Formula  Space group  Case  Theory  Result
V3Mn2Fe  P-3m1  temperature: 300  Boltzmann equation in r²SCAN  mean width of the phonons, as a share of their frequency, at 300 K by the Boltzmann equation in r2SCAN 0.14 %; share of the lattice thermal conductivity that is tunnelling between modes at 300 K by the Boltzmann equation in r2SCAN 0.27 %
Li2PtH6  Fm-3m  temperature: 300  Boltzmann equation in r²SCAN  mean width of the phonons, as a share of their frequency, at 300 K by the Boltzmann equation in r2SCAN 55.10 %
Y5Fe2Ni  P3m1  temperature: 300  Boltzmann equation in r²SCAN+rVV10  mean width of the phonons, as a share of their frequency, at 300 K by the Boltzmann equation in r2SCAN 13.50 %